* amorphous InGaZnO_x (In/Ga/Zn molar ratio 4/1/1), O atom (neighbours Ga at 1.91 Å (which has 5 O), Ga at 2.05 Å (4 O), In at 2.10 Å (5 O), In at 2.24 Å (6 O); 2.73 Å from the defect) at an O vacancy with one H 2.0 Å away (charge 0; as H on metal; the missing O was bonded to 3 In and 1 Zn; the metals nearest to the vacant site are In at 1.9 Å, Ga at 1.9 Å, In at 2.5 Å, In at 3.0 Å and Zn at 3.0 Å): HSE06 on r²SCAN geometries (remark: a learned potential made the glass; the structure isn't a minimum in HSE06; it may ionize in a larger cell; this form is never the stable one in HSE06) s-orbital spin population in the atom's PAW sphere 0.004 electrons, α minus β p-electron population in the atom's PAW sphere 0.033 electrons
* amorphous InZnO_x (In/Zn = 1/1), In atom (neighbours O at 2.12, 2.43 and 2.45 Å; H at 1.76 Å; nearest metal Zn at 3.09 Å; 1.69 Å from the defect) with the most spin in its sphere at an O vacancy with one H 2.7 Å away (charge 0; as H on metal; the missing O was bonded to 2 In and 1 Zn; the metals nearest to the vacant site are In at 1.7 Å, Zn at 2.1 Å, In at 2.2 Å, In at 3.1 Å and Zn at 3.7 Å): LAK on r²SCAN geometries (remark: a learned potential made the glass; this form is never the stable one in HSE06) s-orbital spin population in the atom's PAW sphere 0.078 electrons, α minus β p-electron population in the atom's PAW sphere 0.136 electrons, d-projected spin population within the atomic PAW sphere 0.000 electrons